First-principles data

PBEsol predicts that tetragonal SrTi2Ir3 (P4/mmm, no. 123) (constrained to the LaTi2Ir3 lattice) (remark: without LO-TO splitting) has a maximum zone-center phonon frequency (no LO-TO splitting) of 329 1/cm. r2SCAN predicts that rhombohedral ordered Ba0.5Ca0.5SO4 (R-3, no. 148) has an atomic volume of 14 A^3/atom. OFR2 predicts that CoNiCuAl2 (P3m1) has an enthalpy of formation of -0.3 eV per atom. PET-OMat-S (machine-learned potential) predicts that tetragonal LiK2AgO2 (I4/mmm, no. 139) has a bulk elastic modulus of 32 GPa. r2SCAN gives BeCdZn2Te4 (P-4m2) (remark: without LO-TO splitting) a maximum zone-center phonon frequency (no LO-TO splitting) of 445 1/cm. PBEsol gives tetragonal BaPdGe3 (I4mm, no. 107) (uniaxial strain ε = -3% along [110]) an atomic volume of 21 A^3/atom. r2SCAN predicts that tetragonal Nb8Cu3Ag (I4mm, no. 107) has an enthalpy of formation of 0.1 eV per atom. PET-OMat-S (machine-learned potential) predicts that Mg4PdSn (I422) has an atomic volume of 21 A^3/atom. SOGGA gives tetragonal CaSnN2 (I-42d, no. 122) a hole effective mass (harmonic mean over directions) of 0.593 mₑ. PBEsol predicts that trigonal ordered W1.5Mo1.5AlC2 (P3m1, no. 156) has a ρ_calc of 10.65 g/cm3, a mean NN distance of 2.219 Å, an a-axis lattice constant of 3.022 Å, a unit-cell edge length c of 18.57 Å and an average nearest-neighbor distance at the 3-coordinate W site of 2.089 Å. PBEsol predicts that orthorhombic ScCo2BSi (Fmm2, no. 42) has an average DOS within approximately ±0.4 eV of the Fermi level of 0.473 states/eV per atom. PBEsol gives CoBi2O6 (P-31m) an atomic volume of 12 A^3/atom. optB86b-vdW gives trigonal TiCuAl3 (P3m1, no. 156) an atomic volume of 17 A^3/atom. MACE-MPA-0 (machine-learned potential) gives NiCu3Al4 (P4/mmm) (remark: doubtful: it relaxed to a cell whose proportions differ from the given one's by over 8%) an atomic volume of 13 A^3/atom. r2SCAN predicts that tetragonal ZrVSi (P4/nmm, no. 129) has an enthalpy of formation of -0.8 eV per atom. HSE06 predicts that monoclinic Rb2LiTlI4 (P2/m, no. 10) has an enthalpy of formation of -1.4 eV per atom. r2SCAN gives KRb2Sc3Te6 (Cm) a ρ_calc of 4.531 g/cm3, a mean NN distance of 3.112 Å, an a-axis lattice constant of 7.464 Å, a lattice parameter b of 12.93 Å, a unit-cell edge length c of 8.795 Å and a ∠(a, c) of the conventional cell of 106.4 degrees. GAM predicts that tetragonal NiPdIn2 (P4/mmm, no. 123) has an atomic volume of 17 A^3/atom. PBEsol predicts that monoclinic Ga3In2N4Sb (Cm, no. 8) has an atomic volume of 15 A^3/atom. SevenNet-0 (machine-learned potential) predicts that monoclinic AgPbCl3 (Pm, no. 6) (remark: without LO-TO splitting) has a maximum zone-center phonon frequency (no LO-TO splitting) of 206 1/cm. PBEsol gives GaAlAs2 (P2/m) an atomic volume of 23 A^3/atom. MACE-MPA-0 (machine-learned potential) predicts that orthorhombic Ta2Co2Ir3Rh (Fmmm, no. 69) has an enthalpy of formation of -0.5 eV per atom. BEEF-vdW gives orthorhombic NiAl3 (Pmmm, no. 47) an atomic volume of 14 A^3/atom. PBEsol predicts that tetragonal Cs2Mg2SbBi (P4mm, no. 99) has an atomic volume of 36 A^3/atom. r2SCAN predicts that tetragonal BaGa6 (P4/mmm, no. 123) has an enthalpy of formation of -0.3 eV per atom. PBEsol predicts that HfNbGe2 (R-3m) has an electron-phonon resistivity at 300 K of 55 μΩ·cm. PBEsol+SOC gives cubic Hf2TiAl (Fm-3m, no. 225) an average DOS within approximately ±0.2 eV of the Fermi level of 1.236 states/eV per atom, a max. atomic spin moment ms of 0.938 Bohr magnetons and a maximum magnitude of the site-projected orbital moment of 0.053 Bohr magnetons. r2SCAN predicts that ScZn3GaS6 (R3m) has an atomic volume of 20 A^3/atom. PBEsol gives monoclinic Rb2TlInBr4 (P2/m, no. 10) a θD^el of 123.1 K. SOGGA predicts that monoclinic KNa2POS3 (Cm, no. 8) has an average high-frequency dielectric constant of 3.470 and a long-wavelength index of refraction (isotropic average) of 1.863. r2SCAN predicts that rhombohedral CdBe3Se3Te (R3m, no. 160) has a CBM effective mass of 0.29 mₑ. r2SCAN predicts that orthorhombic MgZr3N (Pmmm, no. 47) (uniaxial strain ε = -3.6% along [100]) has a lowest q = 0 optical phonon frequency ν_opt (minus sign if imaginary) of 121.7 1/cm.